{"compound": "monoclinic C2H5N3OS", "space_group": "P2_1/c", "method": "r2SCAN+rVV10", "F_vib(50 K) [meV/atom]": 203, "F_vib(100 K) [meV/atom]": 201, "F_vib(200 K) [meV/atom]": 195, "F_vib(298 K) [meV/atom]": 184, "F_vib(600 K) [meV/atom]": 130, "F_vib(1000 K) [meV/atom]": 20}
{"compound": "monoclinic Cu2GeO3", "space_group": "Cc", "method": "r²SCAN", "F_vib(50 K) [meV/atom]": 58, "F_vib(100 K) [meV/atom]": 54, "F_vib(200 K) [meV/atom]": 39, "F_vib(298 K) [meV/atom]": 16, "F_vib(600 K) [meV/atom]": -93, "F_vib(1000 K) [meV/atom]": -292}